Within rev-vdW-DF2, the band of the rock of CH3 bonded to C (mixed with the C-C stretch of CH3 bonded to C; 2 modes per cell) at the reacting site after the step O-SiMe3* + SiH2(NEt2)2 → O-SiH2(NEt2)* + SiMe3(NEt2) (earlier: SiMe3(NMe2) binds at O-H and loses NMe2 as HNMe2) on α-cristobalite SiO2(101) with 4.9 single silanols per nm² (1.6 nm² cell) (remark: such values missed their lab check in r2SCAN+rVV10; the product may have lower forms) is found to have a harmonic freq. (intensity-weighted avg.) of 1087 cm⁻¹.